| Formula | Space group | System | Method | Remark | Result |
|---|---|---|---|---|---|
| Ga₃AlSb₄ | No. 115 | neutral Sb vacancy (next to 2 Al and 2 Ga), vs. pure elements, 32 atoms/cell | SevenNet-0 (machine-learned potential) | doubtful | E_form 2.32 eV |
| InGa₂Al₃P₆ | No. 156 | neutral P vacancy (next to 3 Al and 1 Ga), 48-atom simulation cell | r²SCAN+rVV10 | doubtful | calculated width of the largest electronic gap close to EF 0.222 eV |
| Cr₂ZrS₄ (001) surface | No. 12 | film thickness 16.2 Å | LDA | doubtful: it includes the strain energy of another functional's geometry | E_surf 0.59 J/m² |
| Au3CuIn2Sn6 | P-3m1 | - | PBEsol | - | bulk modulus 63 GPa |
| TbB₁₂ (terbium dodecaboride) | No. 225 | - | HISS | doubtful: the run may have ended in a false, metastable or unconverged electronic or spin state | magnetization M 0.48 Bohr magnetons per atom |
| V₃Ru | No. 225 | - | HISS | - | calculated electronic band gap 0.00 eV |
| Au₂Ag₈Zn (110) surface | No. 12 | film thickness 7.8 Å | r²SCAN+SOC | doubtful: it includes the strain energy of another functional's geometry | E_surf 1.11 J/m² |
| Sb₂STe₂ | - | sheet | PBEsol+D3(BJ) | doubtful | ionization potential 5.32 eV |
| Sr₂Pt₄CuAl₃ | No. 115 | neutral Al-on-Pt antisite defect (site 2 of 3), vs. pure elements, 30 atoms/cell | PBEsol | - | E_form 1.58 eV |
| PtSnSe | - | (100) film, about 9 Å thick, with Ge for the outermost Sn | HSE06 | - | electron affinity (EA) 4.58 eV |
| Co5Pt4Ni4 | I4/m | - | PBEsol | - | magnetization M 1.00 Bohr magnetons per atom |
| Sc₃ZnAl₂ | No. 123 | Ga replacing Zn, substituted fraction x = 1/4 | r2SCAN | - | average DOS within approximately ±0.4 eV of the Fermi level 0.499 states/eV per atom |
| Rh₃NiAl₄ | No. 123 | neutral Al-on-Ni antisite defect, 32-atom simulation cell | HISS | - | average DOS within approximately ±0.4 eV of the Fermi level 0.200 states/eV per atom |
| hafnium lead carbide MAX phase (112̄0) surface | - | film thickness 6.7 Å | r²SCAN+rVV10+SOC | - | average DOS within approximately ±0.2 eV of the Fermi level 0.544 states/eV per atom |
| CsPb2F5 | I4/mmm | - | PBEsol | - | CBM effective mass 0.42 mₑ |
| Ba2TiO4 | P21/c | Ca substituting for Ba (8-fold site), 1 in 8 | PBEsol | - | substitution energy E_sub 0.10 eV |